r2SCAN+SOC gives MgGa2Al2 in I4/mmm, no. 139 a ΔHf of -0.04 eV atom⁻¹.
HSE06+BSE predicts that BeS in P-3m1, no. 164 (fixed BeSe cell) has a ground-state direct-exciton binding energy of 0.849 eV, an excitation energy of the lowest-lying bright excitonic state of 4.936 eV and a n_BSE(589 nm) of 2.227.
DFT (PBEsol) gives AuIn2Ag2Sb in R-3m a ΔHf of -0.03 eV atom⁻¹.
rVV10 gives ordered Sn0.875Ge0.125AsSe in P2, no. 3 (under 1 GPa pressure) a volume of 28.7 Å³/atom.
MS2 predicts that Cs3SO4Br in P-43m, no. 215 has an electron band mass of 0.50 mₑ.
BLYP gives hexagonal ZrO an electronic density of states near the Fermi level (within about 0.2 eV) of 0.064 states/eV per atom.
r2SCAN+D3(BJ) gives In2GaTeSe2 in P3m1 (+0.8% uniaxial strain along [11-20]) a unit-cell edge length a of 4.039 Å, a lattice constant c of 25.28 Å, a density ρ of 5.411 g cm⁻³, an average nearest-neighbour interatomic distance of 2.632 Å, a minimum distance from In to its nearest neighbors of 2.598 Å and a longest In bond length in the first coordination shell of 2.788 Å.
DFT (r2SCAN) gives FrYSe2 in R-3m, no. 166 ([11-20] axis strained uniaxially by +1.6%) a wavenumber of the lowest-lying optical phonon at the Brillouin zone centre (negative if imaginary) of 46.88 cm-1.